DFT results

RPBE predicts that an indium-vacancy complex (In<sub>Ni</sub>–V<sub>Ni</sub>) in fcc Ni (in the lowest form on its migration path) has a local magnetic moment on the solute atom of -0.1 μB and a defect-induced change in total magnetic moment of -2.8 μB.